Crystal	Space group	Case	Functional	Remark	Result
4H-silicon carbide	-	interstitial nitrogen complexed with interstitial nitrogen, 4H polytype, charge -1, spin 1/2, about C1 symmetry, nucleus: C with 4 Si at 1.83 to 1.96 Å, 2.3 Å from the atom with the most spin	PBEsol on HSE06 geometries	this charge is never the stable one	¹³C Fermi contact term a 69.2 MHz; ¹³C anisotropic hyperfine parameter b (A∥ = a + 2b) 10.6 MHz; site spin magnetisation (Voronoi-cell integration) 0.112 electrons
dissociative ionization of gas-phase SeOF₄ by electron impact to give SeF₄⁺ + O + 2e⁻	-	-	PBE0-D3(BJ)//ωB97X-D3(BJ)	not checked against measurements	thermochemical threshold Eth(0 K) 14.04 eV
aluminum	Fm3̄m, #225	pair of substitutional manganese (replacing aluminum) and interstitial oxygen atoms, 108-site supercell, pair distance 2.06 Å, no shared host neighbors, O coordinated to 3 Al	r²SCAN	not checked against measurements	binding energy (positive for attraction) -0.332 eV
Si(100)-(2×1) surface made up of H–Si–Si–OH dimers with all OH groups on one side of the row	-	band of the antisymmetric C-H stretch of CH3 bonded to Si (6 modes per cell) at the reacting site after the step O-H* + SiMe3(NMe2) → O-SiMe3* + HNMe2, cell covering 1.2 square nanometres	r2SCAN+rVV10	not checked against measurements; this method's intensities are noisy on Si and Ge, and weak ones by twofold or more; the product may have lower forms	infrared intensity per cell for polarization perpendicular to the surface 19 km/mol